[r2SCAN+rVV10] bare TiN(100), ZrCl4 adsorbed, 1.16 nm² cell: shortest distance from the molecule's Zr to the surface's N = 2.06 Å, shortest distance from the molecule's Cl to the surface's Ti = 2.57 Å, elongation of the molecule's most stretched Zr-Cl bond on adsorption = 7 %, net Bader charge of the adsorbed molecule = -0.74 e